Computed values

Crystal  Symmetry  Case  Functional  Remark  Result
MgFe2O4  P2/m  -  GGA-PBEsol  doubtful: a label or description may not fit the structure that was computed  calculated widest band gap in the vicinity of the Fermi level 1.122 eV; calculated E_gap (HOMO-LUMO) 1.122 eV
Ni8P (100)  I4/mmm, no. 139  thickness t = 10.9 Å  GGA-PBEsol  -  density of states N(E) averaged over approximately EF ± 0.2 eV 1.465 states/eV per atom; spin polarisation in the vicinity of the Fermi level -53.10 %; highest spin moment of any atom 0.625 μB